* boron nitride (No. 216), B primary knock-on atom (PKA), PKA bonded to 4 N, 184-atom supercell, 0 K, recoil along [0.34 0.92 -1], 49° from the direction to a bonded neighbor, impact parameter 0.6 Å relative to the B atom 2.5 Å ahead: r2SCAN molecular dynamics farthest excursion of the struck atom (after a recoil of 11.9 eV) 1.31 Å, farthest excursion of the struck atom (after a recoil of 14.3 eV) 1.51 Å, farthest excursion of the struck atom (after a recoil of 17.2 eV) 1.76 Å, farthest excursion of the struck atom (after a recoil of 20.6 eV) 2.18 Å, farthest excursion of the struck atom (after a recoil of 22.6 eV) 2.57 Å, farthest excursion of the struck atom (after a recoil of 24.8 eV) 3.14 Å